Calculated properties

At the DFT (r2SCAN) level, intermetallic HfCoSn (P-62m) shows a ΔHf of -0.38 eV/atom.
At the DFT (r2SCAN) level, the terbium rhodium phosphide Tb2Rh5P2 (P4/mmm) shows a ΔHf of -1.09 eV/atom.